DFT results

| Compound | Case | Theory | Remark | Result |
|---|---|---|---|---|
| Mg diffusion along the Al(111)/Ti-terminated TiN(111) coincidence interface | domain-matched at 13:12 surface unit cells, 16.1° twist, TiN carrying strains of -1.7% and -1.7% | DFT-PBEsol | the same calculation in r2SCAN missed its lab check; an idealized interface | migration energy of the Mg–vacancy pair on Al sites along [1̄01] 0.72 eV; migration energy of the Mg–vacancy pair on Al sites along [12̄1] 0.72 eV |
| migration of Mg along a Σ3 [11̄0](112) symmetric tilt grain boundary in fcc-Al | - | DFT-PBEsol | the same calculation in r2SCAN missed its lab check | migration energy of the Mg–vacancy pair on Al sites along [11̄0] 0.43 eV; migration energy of the Mg–vacancy pair on Al sites along [111̄] 0.71 eV; Em(Mg_i) along [111̄], interstitial or interstitialcy 0.88 eV |